When Si3N4 (P63/m) (isostructural with β-Si3N4, shear plane (11-20), shear direction [0001], remaining stresses relaxed) is calculated with r²SCAN, the shortest interatomic distance d(Si–N) at the highest stress for pairs that were neighbours before straining is 1.7 Å and the length of the longest original Si–N bond at the stress maximum is 1.83 Å.
When gaseous Si(NMe2)3(NiPr2) is calculated with PBE0-D3(BJ), the smallest Si-N interatomic distance, central atom to ligand is 1.728 Å, the maximum Si-N distance between the central atom and its ligands is 1.732 Å, the q(Si) of the central atom, IAO is 1.47 e and the Bader charge of the central Si atom is 3.15 e.
We ran PBE0-D3(BJ) on gaseous Si(NHtBu)(NMe2)3 and found that its smallest Si-N interatomic distance, central atom to ligand is 1.716 Å, its maximum Si-N distance between the central atom and its ligands is 1.724 Å, its q(Si) of the central atom, IAO is 1.48 e and its Bader charge of the central Si atom is 3.16 e.